{"compound": "bare Mo(110) slab", "system": "Mo(CO)6 adsorbed on a full inhibitor layer of diethyl sulfide (bound by Et2S → C2H5S* + C2H5*; 2.6 per nm²), less one molecule per cell,, in-plane cell area 1.54 nm²", "method": "r²SCAN+rVV10", "remark": "the adsorbed molecule has taken so much charge that it has all but reacted; the inhibitors move aside, over an unknown barrier; the reference layer relaxed to a lower form", "closest C···Mo contact, C of the molecule to Mo of the surface [Å]": 2.01, "vertical position of the precursor's Mo atom relative to the topmost non-hydrogen atom of the unperturbed layer, positive above [Å]": -1.3, "total Bader charge of the adsorbed molecule [e]": -3.67}